At the r²SCAN on r²SCAN+rVV10 geometries level, a C atom (in C12H33HfN4; bonded to 3 H and C; C-C 1.53 Å; one of 3 alike) of reacted Hf(NEtMe)4 (turned into C12H33HfN4 (with H from the slab, on O)) on amorphous SiO2 with 4.1 OH per nm² (coverage 0.69 per nm²) (remark: one small patch, and a learned potential made the glass; the surface is metastable, as it has a lower form; other products may be lower) shows a ground-state partial charge on C from Bader analysis of -0.01 e, a C Bader charge (core-hole state, incl. hole charge) of -1.10 e, a Bader electron gain ΔN of the adsorbate in response to core ionization (overestimates the transferred charge) of 0.06 and a range of initial-state C 1s core-level shifts among like atoms (max − min) of 0.06 eV.